Compound	System	Functional	Remark	Nuclear quadrupole coupling constant C_Q of ¹⁷O [MHz]
amorphous InGaZnO4 with a low mass density of 5.24 g cm⁻³	O atom (bonded to 2 In and 2 Zn; 3.02 Å from the defect) at an O vacancy (charge +2; the missing O was bonded to 1 Ga and 2 Zn; nearest metals Zn at 2.1 Å, Zn at 3.1 Å, Zn at 3.3 Å, Zn at 3.4 Å and In at 3.4 Å)	HSE06 on r²SCAN geometries	such values missed their lab check; a learned potential made the glass; includes a lasting rearrangement of the glass; the sign means little, as η is near 1	2.55